| Formula | Space group | Theory | Remark | Elastic constant C11 [GPa] | Elastic constant C12 [GPa] | Elastic constant C13 [GPa] | Elastic constant C33 [GPa] | Elastic constant C44 [GPa] |
|---|---|---|---|---|---|---|---|---|
| ClRbSe3 | R3m | DFT (PBEsol) | doubtful: the cell is unstable against strain in DFT | -33.27 | 84.25 | 3.23 | 29.39 | -0.70 |
| RuGe2 | I4/mmm | DFT (PBEsol) | doubtful: the cell is unstable against strain in DFT | 162.5 | 204.2 | 121.9 | 192.4 | 57.77 |